Computed values

Crystal & Symmetry & System & Functional & Remark & Result \\
\hline
4H-SiC & P6₃mc, hexagonal & interstitial C, lowest-energy structure taken separately for each charge & HSE06 & not checked against measurements & change in charged-state formation energy at EF = VBM, q = +1, hydrostatic ΔV/V = -1.5% 259 meV; change in charged-state formation energy at EF = VBM, q = +1, hydrostatic ΔV/V = +1.5% -252 meV; strain-induced shift in formation energy under -2% in-plane biaxial strain on (001), q = +1, EF = E_VBM 707 meV; strain-induced shift in formation energy under +2% in-plane biaxial strain on (001), q = +1, EF = E_VBM -546 meV; formation enthalpy change of the defect in charge state +1 with uniaxial loading along [100] to -1% strain, preferred orientation, Fermi energy at the valence-band edge 127 meV; formation enthalpy change of the defect in charge state +1 with uniaxial loading along [100] to +1% strain, preferred orientation, Fermi energy at the valence-band edge -170 meV \\
ferroelectric orthorhombic HfO₂ & - & C-vacancy pair (C_O–V_O), lowest-energy structure taken separately for each charge & HSE06 & not checked against measurements & formation energy change ΔE_form of the defect in charge state 0 for a -1.5% hydrostatic change in cell volume 89 meV; formation energy change ΔE_form of the defect in charge state 0 for a +1.5% hydrostatic change in cell volume -91 meV; change in defect formation energy at -2% biaxial strain in the (001) plane for charge state 0 -31 meV; change in defect formation energy at +2% biaxial strain in the (001) plane for charge state 0 -42 meV; ΔEf (q = 0) at -1% strain under uniaxial stress along [100] -91 meV; ΔEf (q = 0) at +1% strain under uniaxial stress along [100] 79 meV \\
c-Si & - & Al-F pair (Al_Si–Fᵢ), lowest-energy structure taken separately for each charge & HSE06 & - & formation energy change ΔE_form of the defect in charge state 0 for a -1.5% hydrostatic change in cell volume 163 meV; formation energy change ΔE_form of the defect in charge state 0 for a +1.5% hydrostatic change in cell volume -159 meV; change in defect formation energy at -2% biaxial strain in the (001) plane, most favorable orientation, charge state 0 264 meV; change in defect formation energy at +2% biaxial strain in the (001) plane, most favorable orientation, charge state 0 -274 meV; strain-induced shift in formation energy for the lowest-energy defect orientation, uniaxial stress along [110], -1% strain, q = 0 30 meV; strain-induced shift in formation energy for the lowest-energy defect orientation, uniaxial stress along [110], +1% strain, q = 0 -96 meV \\